r²SCAN+rVV10 gives a Sn atom (in C5H15N2O3Sn; bonded to O and 2 N, and to O of the surface) of the adsorbed product of the step O-SnMe(NMe2)2* + O3 → O-Sn(NMe2)2(OOOMe)* (earlier: SnMe(NMe2)3 binds at O-H and loses NMe2 as HNMe2) on α-cristobalite SiO2(101) slab with single (Q3) silanols at a coverage of 4.9 nm⁻² (coverage 0.61 per nm²) (remark: the product may have lower forms) a bond length Sn-O of 2.03 Å, a shortest bond length Sn-N of 2.04 Å, a longest bond length Sn-N of 2.06 Å, a bond length Sn-O (to the surface) of 1.95 Å and a height above the adsorbate-free surface's top heavy atom of 1.6 Å.